Computed values

RPBE against the same mixture relaxed again gives Cr2SiO5 (I41/amd) (compare: mixture) a RPBE formation energy with respect to the mixture of competing phases of 19 meV atom⁻¹.

RPBE against the same mixture relaxed again gives In3SnO6 (R-3) (compare: mixture) a RPBE formation energy with respect to the mixture of competing phases of 65 meV atom⁻¹.

RPBE against the same mixture relaxed again predicts that Al6Mg5O14 (C2/m) (compare: mixture) has a RPBE formation energy with respect to the mixture of competing phases of 49 meV atom⁻¹.

RPBE against the same mixture relaxed again gives Rb2NaBiF6 (P21/c) (compare: mixture) a RPBE formation energy with respect to the mixture of competing phases of -18 meV atom⁻¹.

RPBE against the same mixture relaxed again gives Hf7AlN8 (P3m1) (compare: mixture) a RPBE formation energy with respect to the mixture of competing phases of 100 meV atom⁻¹.